a (100)-oriented MgCd<sub>4</sub>O<sub>5</sub> surface (No. 82) (t<sub>film</sub> = 15.7 Å) was studied in HSE06 hybrid DFT, where its calculated band gap equals 0.8 eV.